compound, symmetry, system, theory, result
GaBNP, P3m1, "neutral antisite B on the Ga sublattice (B_Ga), 36-atom supercell", r2SCAN, mean radial shift ⟨Δr⟩ of the defect's first neighbours (negative if inward) -0.263 Å; max. displacement of host atoms 0.265 Å
Ru7B3, P63mc, -, vdW-DF2, mean density of states in a window of roughly ±0.4 eV centred on E_F 0.874 states/eV per atom